{"formula": "Mg₁₉Sn₂In₃", "sg": "#1", "case": "dopants far apart", "xc": "r²SCAN", "minimum Sn–Sn separation [angstrom]": 5.212}
{"formula": "W₂Mo₂P₅As₃", "sg": "#8", "case": "neutral vacant As site (Va_{As}) (next to 2 Mo, 1 P and 1 W), 36-atom simulation cell, with respect to the elemental phases", "xc": "r²SCAN", "formation energy [eV]": 3.00}
{"formula": "BaLa₂Zn₃", "sg": "#123", "case": "neutral vacant Zn site (Va_{Zn}) (13-fold site), periodic cell with 24 atoms", "xc": "WC", "electronic DOS in a window of about ±0.4 eV centered on the Fermi energy [states/eV per atom]": 0.935}
{"formula": "CoTi₂S₄(0 0 1) surface", "sg": "#12", "case": "5.1 Å thick film", "xc": "r²SCAN", "surface energy γ [J/m²]": 1.57}
{"formula": "Zr₄RuRh", "sg": "#123", "case": "neutral Zr-on-Rh antisite (Zr_{Rh}), 24-atom simulation cell, with respect to the elemental phases", "xc": "HSE06", "remark": "doubtful: it includes the strain energy of another functional's geometry", "formation energy [eV]": 3.24}
{"formula": "SrZn2GaGe", "sg": "Fmm2", "xc": "r²SCAN", "electronic DOS in a window of about ±0.4 eV centered on the Fermi energy [states/eV per atom]": 0.223}
{"formula": "Y₂Pd₂In(1 0 0) surface", "sg": "#127", "case": "11.5 Å thick film", "xc": "optB86b-vdW", "vacuum work function [eV]": 3.45}
{"formula": "orthorhombic gadolinium indate", "case": "neutral In-on-Gd antisite (In_{Gd}), periodic cell with 40 atoms", "xc": "LC-ωPBE", "calculated largest spacing between adjacent energy levels near the Fermi level [eV]": 8.986, "calculated E_LUMO − E_HOMO [eV]": 8.986, "cell spin magnetic moment [μ_B]": 49, "largest atomic spin magnetic moment [μ_B]": 6.909}
{"formula": "Ti₄AlN₃ MAX phase", "case": "Pd incorporated on the Al sublattice (Pd_{Al}), dopant: Pd, 12.5%", "xc": "HSE06", "calculated E_LUMO − E_HOMO [eV]": 0.000}
{"formula": "Ca₃Cu₂Zn₂P₄", "sg": "#164", "case": "Sb incorporated on the P sublattice (Sb_{P}) (3-fold site), substitution level 1/12", "xc": "r²SCAN", "substitutional energy [eV]": 1.03}
{"formula": "Sr3Au2Sn2", "sg": "C2/m", "case": "neutral Sn vacancy, 28-atom cell, from the pure elements", "xc": "r²SCAN", "formation energy [eV]": 1.48}
{"formula": "BaMg₂Bi₂(1 0 1) surface", "sg": "#139", "case": "13.2 Å thick film", "xc": "HSE06", "surface energy γ [J/m²]": 0.48}
{"formula": "scandium niobate(1 1 0) surface", "sg": "#12", "case": "3.7 Å thick film", "xc": "r²SCAN", "EA [eV]": 2.93}
{"formula": "Sr₂Ru₃O₈", "sg": "#12", "xc": "r²SCAN", "shortest interatomic distance d_min [angstrom]": 1.978}
{"formula": "RbLaTl₂I₆", "sg": "#146", "xc": "PBEsol", "calculated largest spacing between adjacent energy levels near the Fermi level [eV]": 2.673, "calculated E_LUMO − E_HOMO [eV]": 2.673}
{"formula": "Zr5Ru4Ni", "sg": "P4/mmm", "xc": "HSE06", "calculated E_gap [eV]": 0.00}
{"formula": "Cd3Hg2SeTe4", "sg": "Imm2", "xc": "r²SCAN", "m_e* [m_e]": 0.04}
{"formula": "Y₃Pd₂Zn", "sg": "#164", "case": "neutral vacant Y site (Va_{Y}) (next to 7 Pd, 6 Y and 1 Zn), periodic cell with 36 atoms", "xc": "HSE06", "electronic DOS in a window of about ±0.4 eV centered on the Fermi energy [states/eV per atom]": 0.560}
{"formula": "InSbSe₃", "case": "Pb incorporated on the In sublattice (Pb_{In}) in a sheet, substitution level 1/4", "xc": "HSE06", "remark": "doubtful: it includes the strain energy of another functional's geometry", "substitutional energy [eV]": 0.94}
{"formula": "Cr3Si-type Ti₃Pt", "case": "Bi incorporated on the Ti sublattice (Bi_{Ti}), substitution level 1/24", "xc": "AM05", "remark": "doubtful: it includes the strain energy of another functional's geometry", "substitutional energy [eV]": 1.08}
{"formula": "Sr₄IrRuO₈", "sg": "#65", "xc": "MACE-MPA-0 (machine-learned potential)", "remark": "doubtful: the cell and its end members may not have kept one structure", "formation energy referenced to the I4/mmm phases of Sr₂RuO₄ and Sr₂IrO₄ [meV per atom]": -1.041}
{"formula": "MgYPd5P2", "sg": "P4/mmm", "case": "Ni substituting for Pd (14-fold site), 1 in 20", "xc": "HSE06", "electronic DOS in a window of about ±0.4 eV centered on the Fermi energy [states/eV per atom]": 0.189}
{"formula": "RaS₂", "sg": "#15", "case": "Se incorporated on the S sublattice (Se_{S}), substitution level 1/16", "xc": "B1WC", "calculated largest spacing between adjacent energy levels near the Fermi level [eV]": 2.657, "calculated E_LUMO − E_HOMO [eV]": 2.657}
{"formula": "2H-chromium disulfide", "xc": "TASK", "calculated largest spacing between adjacent energy levels near the Fermi level [eV]": 0.532, "calculated E_LUMO − E_HOMO [eV]": 0.532}